Calculated properties

Within HSE06, Ge2C(100) in No. 119 (7.0 Å film) is found to have a workfunction of 4.48 eV. NiPdCo2(100) in No. 119 (7.3 Å film) was studied in BLYP, where its workfunction equals 4.27 eV. SnCuRhTi(110) in No. 216 (6.6 Å film) was studied in optB88-vdW, where its workfunction equals 4.60 eV. Within r2SCAN, AuPdSrAs2(100) in No. 129 (8.9 Å film) is found to have a workfunction of 4.04 eV. Within r2SCAN+SOC, PtIr3(100) in No. 139 (7.7 Å film) is found to have a workfunction of 5.65 eV. NiPdPtCo(100) in No. 119 (5.6 Å film) was studied in SOGGA, where its workfunction equals 5.04 eV. Cu2MoTi3(110) in No. 123 (8.9 Å film) was studied in r2SCAN, where its workfunction equals 4.41 eV. A thin film exposing the (100) face of HfYSb (about 8 Å thick (on the ordered crystal's own axes)) was studied in PBEsol+U+SOC, where its workfunction equals 3.75 eV. RhCa2(111) in No. 225 (15.7 Å film) was studied in MS0, where its workfunction equals 2.58 eV. Within HISS, Cu4Pd5W(101) in No. 123 (11.0 Å film) is found to have a workfunction of 4.63 eV. An ultrathin sheet of TaSiTe in No. 129 (1 layer) was studied in MS-PBEl, where its workfunction equals 4.17 eV. Within HSE06, a thin film exposing the (100) face of ZrS (about 9 Å thick, with Se for the outermost S) is found to have a workfunction of 3.41 eV. Within PBEsol, the (10-10) surface of Ca2CuAl3 in P63/mmc (14.5 Å film) is found to have a workfunction of 3.00 eV. AuCo2Sc4(0001) in No. 166 (14.2 Å film) was studied in PBEsol, where its workfunction equals 2.75 eV. Within PBEsol, Al3TiZr2(10-10) in No. 194 (9.3 Å film) is found to have a workfunction of 3.95 eV. Within PBEsol, Ni3W(0001) in No. 194 (8.4 Å film) is found to have a workfunction of 5.22 eV.